{"formula": "C on O's site near the interface of amorphous HfO2 on amorphous In2O3", "case": "6.4 Å into the amorphous In2O3 from interface 1", "xc": "HSE06", "remark": "one site in one model; one charge is only metastable; the glass itself may hold the carrier; includes a wider rearrangement of the stack; a lower state of another sort isn't counted; an unsure charge correction; this method missed its lab check", "(+6/+4) charge transition level above the VBM of amorphous In2O3 [eV]": 2.85}